DFT results

| compound | symmetry | method | spectral reflectance at 589 nm [%] | refractive index at a wavelength of 589 nm | extinction coefficient at 589 nm | refractive index at a wavelength of 193 nm | extinction coefficient at 193 nm |
|---|---|---|---|---|---|---|---|
| cubic RuBiO₃ | Pm3̄m | revTPSS | 49.62 | 2.048 | 2.640 | 2.012 | 2.361 |